First-principles data

bare Mo(110) surface, reaction InCp → C5H4In* + H* (by C-H scission; InCp = (cyclopentadienyl)indium) at a full inhibitor layer of aniline (bound by aniline → C6H6N* + ½ H2; 2.6 per nm²), 1.54 nm² cell | r2SCAN+rVV10 (remark: not checked against measurements; an unconfirmed saddle; the inhibitors move aside, over an unknown barrier) | transition-state energy (relative to the separated reactants): 1.64 eV | activation barrier (from the adsorbed state): 2.20 eV | shift of the transition-state energy by the inhibitor (inhibited less uninhibited surface, each at its best site): 4.02 eV
hydroxylated monoclinic HfO2(-111), with 2.3 terminal OH and 2.3 bridging OH per nm², MoF6 adsorbed, 1.31 nm² cell, gas at 10 Pa | transition-state theory on HSE06-D3(BJ)//r2SCAN+rVV10 (remark: not checked against measurements; includes a rearrangement of the surface; the adsorbed molecule has a nearly broken bond; the reference surface relaxed to a lower form) | log10 of the equilibrium fractional coverage by the intact molecule, ignoring reactions (250 °C): 0.0
bare W(110) surface, reaction Hf(NMe2)4 → Hf(NMe2)3* + NMe2* (Hf(NMe2)4 = tetrakis(dimethylamido)hafnium) at a full inhibitor layer of diethyl disulfide (bound by Et2S2 → 2 C2H5S*; 2.7 per nm²), less one molecule per cell,, 1.48 nm² cell, gas at 10 Pa | transition-state theory on optB88-vdW//r2SCAN+rVV10 (remark: not checked against measurements; an unconfirmed saddle; the inhibitors move aside, over an unknown barrier; the reference layer relaxed to a lower form; with estimated vibrations) | log10 of the rate constant of the reaction from the adsorbed state in s⁻¹ (250 °C): 1.9
a-Al2O3 slab with 7.2 surface OH per nm², reaction O-H* + InMe3 → O-InMe2* + CH4 (InMe3 = trimethylindium) at a full inhibitor layer of (dimethylamino)trimethylsilane (bound by SiMe3(NMe2) + H* → SiC3H9* + C2H7N; 2.7 per nm²), less one molecule per cell,, 1.11 nm² cell, gas at 10 Pa | transition-state theory on HSE06-D3(BJ)//r2SCAN+rVV10 (remark: not checked against measurements; one patch of a glass that a learned potential made; the slab has a lower form; with estimated vibrations) | log10 of the net rate per site in s⁻¹, ignoring competing reactions (150 °C): 2.5 | log10 of the net rate per site in s⁻¹, ignoring competing reactions (250 °C): 1.8 | log10 of the net rate per site in s⁻¹, ignoring competing reactions (350 °C): 1.1